Simulation summary

HSE06 on r2SCAN geometries run on amorphous InGaZnO4 (cooled at 270 K/ps), Zn atom (bonded to 4 O; 3.53 Å from the defect) at interstitial H (charge -1; as H on metal; nearest metals Ga at 1.6 Å, Ga at 2.0 Å, In at 2.6 Å, Zn at 3.5 Å and Zn at 3.5 Å) (remark: such values missed their lab check; a learned potential made the glass; usually not the lowest form at this charge) finished: C_Q (e²qQ/h) of ⁶⁷Zn = -22.0 MHz